Simulation summary

According to r2SCAN+rVV10, BiRbS₂ (R-3m) has a DOS effective mass m_d* of the conduction band of 0.40 mₑ, a CB effective density of states at 300 K of 6.5e+18 cm^-3, an energy separation to the next conduction band of 1.37 eV, a hole mass of 1.4 mₑ, a density-of-states mass m_d* for holes of 9.8 mₑ and an effective density of states at the valence band edge at 300 K of 7.7e+20 cm^-3.